{"formula": "MoO(C2H5)Cl2* + H* -> MoOCl2* + C2H6* on Mo (110)", "xc": "optB88-vdW//rev-vdW-DF2", "remark": "the same calculation in rev-vdW-DF2 missed its lab check; the saddle is only one stage's, and another may be higher; DFT didn't follow the whole path", "ΔE‡ from the separately adsorbed reactants [eV]": 1.38}
{"formula": "amorphous In-Ga oxide (In:Ga = 1:1)", "case": "O atom (bonded to 1 In and 2 Ga at 1.83 to 2.07 Å), defect-free, quenched sample 2", "xc": "HSE06 on r²SCAN geometries", "remark": "such values missed their lab check; a learned potential made the glass", "¹⁷O quadrupolar coupling constant C_Q [MHz]": 5.92}
{"formula": "YAuAl", "sg": "#62", "case": "r2SCAN structure, axes b < a < c", "xc": "HSE06", "areal ballistic conductance for transport normal to the (001) plane [×10¹⁵ S/m²]": 0.336, "areal ballistic conductance for transport normal to the (100) plane [×10¹⁵ S/m²]": 0.339, "areal ballistic conductance for transport normal to the (010) plane [×10¹⁵ S/m²]": 0.544, "areal ballistic conductance for transport normal to the (110) plane [×10¹⁵ S/m²]": 0.490, "areal ballistic conductance for transport normal to the (101) plane [×10¹⁵ S/m²]": 0.342, "areal ballistic conductance for transport normal to the (011) plane [×10¹⁵ S/m²]": 0.513}
{"formula": "surface reaction Al(N(CH3)2)2(Me-amd)(ads) → Al(N(CH3)2)(Me-amd)(ads) + N(CH3)2(ads) on Al/Ni-terminated NiAl(110)", "case": "Me-amd: N,N'-dimethylacetamidinate", "xc": "harmonic transition-state theory on r²SCAN+rVV10//rev-vdW-DF2", "remark": "the same calculation in rev-vdW-DF2 missed its lab check on barriers", "log10 of the forward rate constant in s⁻¹ at 200 °C": 11.2, "log10 of the forward rate constant in s⁻¹ at 300 °C": 11.8, "log10 of the forward rate constant in s⁻¹ at 400 °C": 12.3, "log10 of the reverse rate constant in s⁻¹ at 300 °C, per site at unit coverages": 7.9, "log10 of the reactive sticking coefficient at 300 °C": 0.0}
{"formula": "zinc-blende ZnS", "case": "P_S, in its lowest form at each charge", "xc": "r2SCAN", "remark": "not checked against measurements", "transition level ε(0/−) measured from the VBM [eV]": 0.47, "pressure dependence of the (0/-1) level above EV, d(ET − EV)/dP [meV/GPa]": 0, "pressure coefficient of the (0/-1) transition level relative to the conduction band, as depth below the CBM [meV/GPa]": 58, "experimental value": "ZnS (phase not stated): defect level above the valence band 550 meV (for P, acceptor)"}
{"formula": "bare W(110) surface", "case": "(cyclopentadienyl)trimethoxohafnium adsorbed on a full inhibitor layer of aniline (bound by aniline → C6H6N* + ½ H2; 2.0 per nm²), less one molecule per cell,, 1.48 nm² cell", "xc": "r²SCAN+rVV10", "d(O_ads–W_surf), shortest [Å]": 2.05, "d(Hf_ads–W_surf), shortest [Å]": 2.72, "z-position of the precursor Hf relative to the top heavy atom of the undisturbed layer [Å]": 0.1, "q_Bader of the adsorbed molecule [e]": -0.66}
{"formula": "amorphous In-Ga-Zn oxide (In:Ga:Zn = 2:1:3)", "case": "O atom (bonded to 2 In and 2 Zn; 3.05 Å from the defect) at an O vacancy (charge 0; the missing O was bonded to 2 In, 1 Ga and 1 Zn; nearest metals Ga at 1.7 Å, In at 2.1 Å, In at 2.4 Å, Zn at 2.7 Å and Zn at 2.9 Å)", "xc": "r2SCAN", "remark": "such values missed their lab check; a learned potential made the glass; it may ionize in a larger cell; the sign means little, as η is near 1", "¹⁷O quadrupolar coupling constant C_Q [MHz]": -3.21, "η (EFG)": 0.91}
{"formula": "3-layer MoS2 with AbA BcB CbC stacking", "case": "sites lettered from the bottom, anions in capitals", "xc": "optB86b-vdW", "remark": "not checked against measurements", "valence-band maximum (VBM) vs. vacuum above the slab [eV]": -5.587, "conduction-band minimum (CBM) measured from the upper-surface vacuum level [eV]": -4.486}
{"formula": "Si(100)-(2×1), with one H on each dimer atom", "case": "etch step (*Si)2SiCl2 + Cl2(g) → (*Si)SiCl3 + *SiCl (Cl2 breaking the Si-Si back bond; once the site has reacted with 1 HCl), 1.18 nm² cell", "xc": "r²SCAN+rVV10", "remark": "not checked against measurements", "binding energy of the reactant on the surface before reaction (negative if bound) [eV]": -0.25, "ΔE from the separated reactants to the product [eV]": -2.18, "energy change of reaction from isolated reactants to product, best site found [eV]": -2.53}
{"formula": "a-WO3 surface (4.1 OH nm⁻²) representing the native oxide of tungsten", "case": "bis(ethylcyclopentadienyl)ruthenium adsorbed, 1.46 nm² cell", "xc": "transition-state theory on optB88-vdW//r²SCAN+rVV10", "remark": "not checked against measurements; one patch of a glass that a learned potential made", "Arrhenius activation energy for molecular desorption (250 °C) [eV]": 1.22, "log10(k_des/s⁻¹) for molecular desorption at 150 °C": 3.3, "log10(k_des/s⁻¹) for molecular desorption at 250 °C": 6.1, "log10(k_des/s⁻¹) for molecular desorption at 350 °C": 8.0, "log10(k_des/s⁻¹) for molecular desorption at 450 °C": 9.3}
{"formula": "dissociation of adsorbed Al(N(CH3)2)3Cl into adsorbed Al(N(CH3)2)3 and Cl on Al-terminated RuAl(100)", "xc": "r²SCAN+rVV10//rev-vdW-DF2", "remark": "this method puts whole depositions too far uphill", "ΔE_rxn (species adsorbed separately) [eV]": 0.23}
{"formula": "interstitial O in a non-crystalline In-Ga-Zn mixed oxide (In:Ga:Zn = 1:1:4 by moles of metal)", "case": "charge -2, as an oxide ion, with O bonded to Zn at 1.91 Å, Zn at 1.97 Å, Zn at 2.08 Å, Zn at 2.23 Å", "xc": "r2SCAN", "remark": "a learned potential made the glass", "highest harmonic vibrational frequency of the defect atoms (host fixed) [1/cm]": 510, "QTAIM charge of that O atom [e]": -1.25}
{"formula": "hydroxylated monoclinic ZrO2(-111) with 4.5 bridging OH nm⁻²", "case": "reaction Ru(tmm)(CO)3 → Ru(tmm)(CO)2* + CO (Ru(tmm)(CO)3 = tricarbonyl(trimethylenemethane)ruthenium) at a full inhibitor layer of butanethiol (bound by BuSH + OH* → C4H9S* + H2O; 3.0 per nm²), less one molecule per cell,, 1.33 nm² cell", "xc": "rev-vdW-DF2//r²SCAN+rVV10", "remark": "not checked against measurements; other bonds change too", "ΔEr for forming the adsorbed products from the non-interacting reactants [eV]": 0.45, "overall reaction energy, separated reactants to separated products [eV]": 0.79}
{"formula": "TiN (100), bare", "case": "reaction benzaldehyde → C7H5O* + H* (by C-H scission, on the surface's metal atoms), 1.16 nm² cell, gas at 10 Pa", "xc": "transition-state theory on optB88-vdW//r²SCAN+rVV10", "remark": "r2SCAN+rVV10 missed its lab check on sticking probabilities; assumes that the H is carried off; the product is barely a minimum", "common logarithm of the net per-site reaction rate in s⁻¹ at 150 °C, competition from other reactions ignored": -7.1, "common logarithm of the net per-site reaction rate in s⁻¹ at 250 °C, competition from other reactions ignored": -3.2, "common logarithm of the net per-site reaction rate in s⁻¹ at 350 °C, competition from other reactions ignored": -0.5, "common logarithm of the net per-site reaction rate in s⁻¹ at 450 °C, competition from other reactions ignored": 0.7}
{"formula": "zinc-blende indium monophosphide", "case": "V_P-mediated As_P diffusion, path: the lowest for long-range travel, charge +1", "xc": "PBEsol", "remark": "a rival form or path lies close; the same calculation in r2SCAN missed its lab check", "lowest eigenvalue of the saddle-point elastic dipole tensor relative to the orientation-averaged ground state (positive for lattice expansion) [eV]": -2.2, "ΔP2 (ΔP1 ≤ ΔP2 ≤ ΔP3), principal values of the saddle-point elastic dipole minus the orientation-averaged ground-state dipole, positive = expansive [eV]": 0.3, "largest principal value of the saddle-point elastic dipole tensor relative to the orientationally averaged ground-state dipole tensor (positive for lattice expansion) [eV]": 12.6}
{"formula": "OH-terminated 4H-SiC(0001) (one OH per surface Si atom)", "case": "reaction Mo(CO)6 → Mo(CO)5* + CO, 0.98 nm² cell, gas at 10 Pa", "xc": "transition-state theory on r²SCAN+rVV10", "remark": "this method missed its lab check on sticking probabilities; on the hexagonally stacked one of this polytype's two terraces", "common logarithm of the net per-site reaction rate in s⁻¹ at 150 °C, competition from other reactions ignored": -13.1, "common logarithm of the net per-site reaction rate in s⁻¹ at 250 °C, competition from other reactions ignored": -10.5, "common logarithm of the net per-site reaction rate in s⁻¹ at 350 °C, competition from other reactions ignored": -8.7, "common logarithm of the net per-site reaction rate in s⁻¹ at 450 °C, competition from other reactions ignored": -7.4}
{"formula": "gaseous SiEt3Cl", "case": "name: chlorotriethylsilane", "xc": "ωB97M-V//ωB97X-D3(BJ)", "C 2p AO contribution to the ionized MO (vertical ionization) [%]": 54, "Cl 3p AO contribution to the ionized MO (vertical ionization) [%]": 19, "H 1s AO contribution to the ionized MO (vertical ionization) [%]": 13, "Si 3p AO contribution to the ionized MO (vertical ionization) [%]": 9, "√⟨r²⟩ of the orbital emptied upon vertical ionization [Å]": 2.2}
{"formula": "amorphous InGaZnO4 of low density (5.24 g/cm³)", "case": "Ga atom (with a share of the trapped electrons; neighbours O at 1.91, 1.93 and 1.94 Å; nearest metal Zn at 2.57 Å; 1.86 Å from the defect) at an O vacancy (charge 0; the missing O was bonded to 1 In, 2 Ga and 1 Zn; nearest metals Zn at 1.7 Å, Ga at 1.8 Å, Ga at 1.9 Å, In at 2.5 Å and Zn at 3.7 Å)", "xc": "LAK ΔSCF on r²SCAN geometries", "remark": "not checked against measurements; a learned potential made the glass", "Ga 2p binding energy relative to the average for gallium in the defect-free film [eV]": -0.42}
{"formula": "slab model of the tetragonal Hf0.5Zr0.5O2 (110) surface (P42/nmc, free-standing, 2 cation layers)", "case": "indexed on a 3.6 × 3.6 × 5.2 Å cell, Hf and Zr in alternate planes, bare, held to its symmetry", "xc": "one-shot HSE06 on r²SCAN+rVV10 orbitals and geometries", "remark": "not checked against measurements; keeps its phase only while its symmetry is held", "γ_surf (mean of both faces) [J/m^2]": 2.93, "E − E(bulk monoclinic P21/c) [meV per cation]": 2525.4}
{"formula": "YAlSi", "sg": "Cmcm", "case": "r2SCAN structure, axes a < c < b", "xc": "r²SCAN + Boltzmann transport with a constant relaxation time", "remark": "this method missed its lab check on Hall coefficients for a constant mean free path; the mean Hall coefficient's sign depends on the scattering that is assumed; so anisotropic that a polycrystal's value can lie far from the mean", "ordinary RH at 295 K (H ∥ a, low-field limit, negative if electron-like) [×10⁻¹⁰ m³/C]": -2.52, "ordinary low-field Hall coefficient RH for B ∥ b at 295 K (negative for electrons) [×10⁻¹⁰ m³/C]": -3.37, "initial slope dρ_H/dB of the ordinary Hall resistivity at 295 K for B ∥ c (negative if electron-like) [×10⁻¹⁰ m³/C]": 3.82, "orientation-averaged normal Hall coefficient at 295 K (low field, negative for n-type conduction) [×10⁻¹⁰ m³/C]": -0.690}
{"formula": "wurtzite cadmium monosulfide", "case": "Al_i", "xc": "DD-RSH-CAM", "remark": "a lower state may be missing; the guest may have taken a host atom's site; a charge may not be stable; this method missed its lab check", "transition level ε(3+/2+) measured from the VBM [eV]": 2.07, "transition level ε(3+/2+) measured down from the CBM [eV]": 0.74, "transition level ε(2+/+) measured from the VBM [eV]": 2.25, "transition level ε(2+/+) measured down from the CBM [eV]": 0.56}
{"formula": "the reaction CHCHCCHCH* → CHCHC* + C2H2* on Al-terminated θ-CuAl2(001)", "xc": "rev-vdW-DF2", "remark": "not checked against measurements", "ΔE_rxn (species adsorbed separately) [eV]": 0.69}
{"formula": "charge-compensated Gd-doped tetragonal ZrO2 (P42/nmc) with Gd on 6.25% of cation sites and vacancies on 1.56% of O sites", "case": "clamped to the polar phase's (111) plane at +1% biaxial strain, in its own lowest orientation, one quasi-random Zr30Gd2O63 cell", "xc": "r2SCAN", "remark": "the same calculation in r2SCAN+rVV10 missed its lab check; the tetragonal cell is distorted, and is tetragonal only on average", "orientationally averaged static dielectric constant, clamped cell": 38.3, "strain-clamped static relative permittivity normal to the film, c axis at about 55° to the normal": 32.1, "lowest principal static κ at fixed strain": 20.8, "intermediate principal static κ at fixed strain": 39.7, "largest eigenvalue of the static dielectric tensor at fixed strain": 54.3}
{"formula": "single Si dopant replacing a host atom 2.1 Å under the Cu(111) surface", "xc": "r²SCAN+rVV10 on rescaled rev-vdW-DF2 geometries", "remark": "the same calculation in rev-vdW-DF2 missed its lab check on pure metals", "E_f(Si_Cu) with respect to solid Si and Cu [eV]": -0.24, "segregation energy relative to the equivalent site 4.1 Å below the surface (negative if this site is favored) [eV]": 0.08}
{"formula": "bare Ru(0001) surface", "case": "band of the skeletal bend at N bonded to two C, Hf and Ru (the lower in wavenumber of 2 such; one mode per cell) at the reacting site after the step Hf(NMe2)4 → Hf(NMe2)3* + NMe2*, 1.0 nm² cell", "xc": "PBEsol", "remark": "such values missed their lab check in r2SCAN+rVV10; the product may have lower forms", "harm. freq. [1/cm]": 418}
{"formula": "outward hopping of H at the Si termination of Mo3Si(110)", "case": "1.5 H atoms/nm², from its most stable site up to 2.15 Å deep to that on the surface", "xc": "rev-vdW-DF2", "remark": "not checked against measurements", "overall energy barrier without zero-point correction [eV]": 0.13, "ZPE(TS) − ZPE(IS) [eV]": -0.05, "prefactor of the rate constant at 300 °C [s⁻¹]": 1.1e+13}
{"formula": "aqueous reaction Si(NH2)2(OH)-NHSiH3 + F⁻ + NH4⁺ (Si–N cleavage, silicon nitride cluster model)", "case": "3 further explicit waters, etchant at 1 mol/L, its parts already together, associative path", "xc": "ωB97M-V/SMD//B3LYP-D4", "remark": "this method missed its lab check", "relative electronic energy of intermediate 3 (adduct, separated reactants as zero) [kJ/mol]": -63.3, "ΔEel(TS4, H transfer) vs. separated reactants [kJ/mol]": -16.0, "electronic energy of the fourth intermediate (an adduct) with respect to the isolated reactants [kJ/mol]": -43.2, "electronic energy ΔE of transition state 5 (Si–N scission) with respect to the free reactants [kJ/mol]": -33.3, "electronic energy change from the isolated reactants to the product complex [kJ/mol]": -104.2}
{"formula": "gaseous BMe2(PH3)", "case": "name: dimethyl(phosphine)boron", "xc": "PBE0-D3(BJ)//ωB97X-D3(BJ)", "remark": "not checked against measurements", "ionization energy without geometry relaxation [eV]": 6.10, "ionization energy (adiabatic) [eV]": 5.64, "EA (adiabatic) [eV]": 0.30, "VDE of the anion [eV]": 2.15}
{"formula": "TiSi2", "sg": "Fddd", "case": "Ge on Si's site, with a the shortest axis and c the longest", "xc": "RPBE", "remark": "not checked against measurements", "E_f − E_f,min for Ge sites, Ti-rich limit bounded by zero native defect formation energy [eV]": 0.00, "E_f − E_f,min for Ge sites, Si-rich limit bounded by zero native defect formation energy [eV]": 0.14, "defect formation energy relative to the lowest-energy Ge site, with chemical potentials halfway between their extremes [eV]": 0.00}
{"formula": "gaseous Ta(iPr)F4", "case": "name: tetrafluoro(isopropyl)tantalum", "xc": "ωB97M-V//ωB97X-D3(BJ)", "C 2p AO contribution to the ionized MO (vertical ionization) [%]": 53, "Ta 5d AO contribution to the ionized MO (vertical ionization) [%]": 18, "H 1s AO contribution to the ionized MO (vertical ionization) [%]": 17, "F 2p AO contribution to the ionized MO (vertical ionization) [%]": 4, "Ta 6s AO contribution to the ionized MO (vertical ionization) [%]": 4, "√⟨r²⟩ of the orbital emptied upon vertical ionization [Å]": 1.8}
{"formula": "zinc-blende Ge0.5Si0.5", "case": "Mn_Si", "xc": "r²SCAN with HSE06 band edges", "remark": "this method missed its lab check on levels", "zero-phonon transition energy for hole capture by the q = -1 defect [eV]": 0.57, "relaxation energy E_rel (hole capture, initial charge -1) [eV]": 0.10, "avg. phonon energy (h⁺ capture at q = -1) [meV]": 31, "lower bound on the Huang–Rhys factor S for hole capture in charge state -1": 3.2, "classical activation energy for non-radiative capture of a hole by the defect with charge -1 [eV]": 0.58, "emission FWHM at 300 K for hole capture in charge state -1 [eV]": 0.18}
{"formula": "wurtzite GaN", "sg": "P63mc", "case": "B on Ga's site next to interstitial N, charge +1, spin 1, about Cs symmetry, nucleus: N with 1 N at 1.27 Å, 1 B at 1.61 Å and 1 Ga at 2.12 Å, part of the defect and with the most spin", "xc": "PBEsol on HSE06 geometries", "¹⁴N isotropic hyperfine coupling constant [MHz]": 11.4, "dipolar hyperfine coupling T of ¹⁴N (A∥ = A_iso + 2T) [MHz]": 11.7, "¹⁴N quadrupole coupling constant e²qQ/h [MHz]": 0.87, "net spin within the atom's Voronoi cell [electrons]": 0.755}